With PBE0-D3(BJ) on r²SCAN+rVV10 geometries, we obtain for the reaction Mg-O + H2 → Mg-H + H-O of one molecule with one Mg-O bond in MgSiO3 in non-crystalline form (for one 1.99 Å Mg–O linkage taken as typical, its attacked Mg having 5 bonds to O and its outgoing O having 1 to Si and 2 to Mg, at 121° and 145° to the linkage) (remark: a learned potential made the glass; the attacked bond doesn't fully break) a calculated band gap E_g of the simulation cell (Γ point, product) of 5.27 eV.

With PBE0-D3(BJ) on r²SCAN+rVV10 geometries, we obtain for the reaction Si-N + HCl → Si-Cl + H-N of one molecule with one Si-N bond in Si2N2O in non-crystalline form (single typical site: bond length 1.7 Å, Si under attack with 4 N neighbors, departing N with 3 Si neighbors and angles to the bond of 111° and 116°) (remark: a learned potential made the glass; the molecule splits at another bond first; the attacked bond doesn't fully break) a calculated band gap E_g of the simulation cell (Γ point, product) of 5.50 eV.

Calculations on the reaction Si-H + HCl → Si-Cl + H2 of one molecule with one Si-H bond in amorphous hydrogenated silicon carbonitride (a-SiCN:H) containing 21 at.% hydrogen (Si46N32C26H28 model) (for a representative 1.49 Å bond between the Si under attack (bound to 1 H, 1 N, 2 C) and the leaving-group H (bound to 1 Si)) with PBE0-D3(BJ) on r²SCAN+rVV10 geometries (remark: the glass is a bond-switching model; this glass's gap and easiest reactions may be those of defects) yield a calculated band gap E_g at Γ of the pristine host (no molecule present) of 3.17 eV, a calculated Γ-point band gap of the supercell in the pre-reaction complex of 2.80 eV, a calculated Γ-point band gap of the cell at the transition state of 2.86 eV and a calculated band gap E_g of the simulation cell (Γ point, product) of 2.86 eV.

With PBE0-D3(BJ) on r²SCAN+rVV10 geometries, we obtain for the reaction Si-O + HCl → Si-Cl + H-O of one molecule with one Si-O bond in amorphous La2Si2O7 (at one 1.63 Å bond picked for a low product, with the attacked Si bonded to 4 O, and the leaving O to 1 Si and 3 La at angles of 86°, 89° and 155° to the bond) (remark: a learned potential made the glass; the molecule falls apart with no barrier) a calculated band gap E_g of the simulation cell (Γ point, product) of 6.83 eV.

Calculations on the reaction Si-CH3 + H2S → Si-SH + CH4 of one molecule with one Si-CH3 bond in amorphous organosilicate dielectric (SiCOH) averaging 0.33 methyl groups per silicon atom (simulated as Si30C10O55H30) (one representative site, d(Si–C) = 1.84 Å, attacked Si bound to 3 O + 1 C, leaving C to 3 H + 1 Si, ∠Si–C–X = 110°, 111°, 111°) with PBE0-D3(BJ) on r²SCAN+rVV10 geometries (remark: the glass is a bond-switching model; the saddle has a second imaginary mode) yield a calculated Γ-point band gap of the cell at the transition state of 5.90 eV.

With PBE0-D3(BJ) on r²SCAN+rVV10 geometries, we obtain for the reaction Ge-Se + NH3 → Ge-NH2 + H-Se of one molecule with one Ge-Se bond in GeSe in non-crystalline form (scissile bond of 2.51 Å chosen to give a low-energy product, attacked Ge center 3-fold coordinated by Se, departing Se 2-fold by Ge with a bond angle of 101°) (remark: a learned potential made the glass) a calculated band gap E_g at Γ of the pristine host (no molecule present) of 1.99 eV and a calculated Γ-point band gap of the supercell in the pre-reaction complex of 1.94 eV.

Calculations on the reaction Si-O + HCl → Si-Cl + H-O of one molecule with one Si-O bond in Hf2Si2O5N2 in non-crystalline form (for cleavage of one typical Si–O bond of length 1.62 Å, Si center bound to 4 O, departing O bound to 1 Si and 2 Hf, angles at O of 125° and 126° to the bond) with r²SCAN+rVV10 (remark: a learned potential made the glass; the molecule falls apart with no barrier; the attacked bond doesn't fully break) yield a calculated band gap E_g of the simulation cell (Γ point, product) of 3.73 eV.

Calculations on the reaction Si-H + HBr → Si-Br + H2 of one molecule with one Si-H bond in hydrogenated a-SiC containing 42 atom % H (Si40C44H60 supercell) (1.48 Å bond taken as typical, attacked Si (1 H, 1 C, 2 Si), leaving H (1 Si)) with r²SCAN+rVV10 (remark: the glass is a bond-switching model; the molecule is no longer intact at the start) yield a calculated Γ-point band gap of the supercell in the pre-reaction complex of 2.71 eV.